Simulation summary

When Al4TiO8 [C2/m, #12] (temperature: 300) is calculated with Boltzmann equation in the hybrid HSE06, the HSE06-BTE ⟨κl⟩ at 300 K is 19.04 W/mK, the LTC in the most thermally resistive direction at 300 K from the phonon Boltzmann equation at the HSE06 level is 11.13 W/mK, the max-to-min anisotropy ratio of the phonon thermal conductivity at 300 K from HSE06 BTE calculations is 2.76, the average phonon linewidth-to-frequency ratio at 300 K from the Boltzmann transport equation with HSE06 is 1.31 % and the relative weight of the Wigner coherence term in κ_lat at 300 K (BTE with the HSE06 hybrid functional) is 3.61 %.